Q: What does HISS give for a Si dangling bond (backed by two Si and one O) near the interface of SiO2 on Si(001) (model 3) (0.7 Å into the Si from interface 2, total charge 0, reaction: Si• + HF → Si-F + H) (remark: one path at one site in one model; the released atom ends up bonded, not free; not checked against measurements)?
A: The energy of the reaction-path starting point relative to the neutral dangling bond and HF at infinite separation is 0.45 eV, the final-state energy, E_FS, with the bare neutral dangling bond and HF in the gas phase as the energy zero is -0.30 eV and the total-energy change from separated reactants to separated products is 0.21 eV.

Task: estimate the HSE06 result for a C dangling bond (backed by three Si) near the interface of SiO2 on the polar faces of 4H-SiC (0.8 Å into the 4H-SiC from interface 2, the C face, (000-1), of 4H-SiC against SiO2, total charge 0, reaction: C• + HF → C-F + H) (remark: one path at one site in one model; not checked against measurements).
Answer: energy of the reaction-path starting point relative to the neutral dangling bond and HF at infinite separation -0.16 eV, apparent reaction barrier measured from the isolated neutral dangling bond and gaseous HF 3.24 eV, final-state energy, E_FS, with the bare neutral dangling bond and HF in the gas phase as the energy zero 2.42 eV and total-energy change from separated reactants to separated products 2.37 eV

Q: What does r²SCAN+rVV10 give for a Si dangling bond with three Si back-bonds near the SiO2/Si0.75Ge0.25(001) interface, the Si0.75Ge0.25 strained to Si (0.8 Å into the Si0.75Ge0.25 from interface 2, total charge 0, reaction: Si• + HF → Si-F + H) (remark: one path at one site in one model; the released atom ends up bonded, not free; not checked against measurements)?
A: The energy of the reaction-path starting point relative to the neutral dangling bond and HF at infinite separation is -0.28 eV, the apparent reaction barrier measured from the isolated neutral dangling bond and gaseous HF is 0.76 eV and the total-energy change from separated reactants to separated products is 0.27 eV.

Task: estimate the RPBE result for Si dangling bond back-bonded to two Si and one O near the HfSiO4/Si(001) interface (0.6 Å into the Si from interface 2, the lower (001) face of Si against HfSiO4, total charge 0, reaction: Si• + HF → Si-F + H) (remark: one path at one site in one model; the released atom ends up bonded, not free; not checked against measurements).
Answer: energy of the reaction-path starting point relative to the neutral dangling bond and HF at infinite separation 0.21 eV, final-state energy, E_FS, with the bare neutral dangling bond and HF in the gas phase as the energy zero -0.34 eV and total-energy change from separated reactants to separated products 0.42 eV

Q: What does HISS give for a Ge dangling bond (backed by three Ge) near the interface of SiO2 on Ge(001) (0.7 Å into the Ge from interface 1, total charge 0, reaction: Ge• + HF → Ge-F + H) (remark: one path at one site in one model; the released atom ends up bonded, not free; an end point may not be fully relaxed; not checked against measurements)?
A: The energy of the reaction-path starting point relative to the neutral dangling bond and HF at infinite separation is -0.12 eV, the apparent reaction barrier measured from the isolated neutral dangling bond and gaseous HF is 1.88 eV, the final-state energy, E_FS, with the bare neutral dangling bond and HF in the gas phase as the energy zero is 0.52 eV and the total-energy change from separated reactants to separated products is 1.31 eV.